First-principles data

scalar-relativistic CCSD(T) predicts that the isolated neutral Cu–I diatomic system (lowest electronic state found, relative to the separated-atom limit) (remark: not checked against measurements) has an interaction energy (1.1 Å apart) of 97.79 eV, an interaction energy (1.2 Å apart) of 60.54 eV, an interaction energy (1.3 Å apart) of 37.56 eV, an interaction energy (1.4 Å apart) of 23.00 eV, an interaction energy (1.5 Å apart) of 13.56 eV and an interaction energy (1.6 Å apart) of 7.379 eV.

HSE06 + Boltzmann transport with a constant mean free path gives hexagonal Li5 N3 Ni3 [P-62m] (structure optimized with r2SCAN) (remark: the same calculation in r2SCAN missed its lab check; so anisotropic that a polycrystal's value can lie far from the mean; numerically unsure, as it hardly conducts in one direction) an apparent carrier density from the size of the mean Hall coefficient at 295 K of 1.36 ×10²² cm⁻³.